Calculated properties

| compound | functional | remark | result |
|---|---|---|---|
| F-43m InP(110) on P-4m2 InGaAs2(100) [zincblende (110)] | r²SCAN+rVV10 with dielectric-dependent hybrid r²SCAN band edges | not checked against measurements | band offset VBM(InP) − VBM(InGaAs₂) -0.53 eV; band offset CBM(InP) − CBM(InGaAs₂) 0.42 eV |
| P3121 BiPO4(10-10) on Fm-3m ZrO2(111) | r²SCAN+rVV10 | - | smallest cross-interface atomic separation 2.04 angstrom |
| P42/mnm MgF2(110) on Pnnm PtO2(110) | r²SCAN+rVV10 | - | work of separation 2.09 J/m^2; smallest cross-interface atomic separation 2.00 angstrom; interface dipole Δ -0.70 eV |
| GaN(101̄0)–MgB₂ interface | r²SCAN | - | γ_int 1.01 J/m^2 |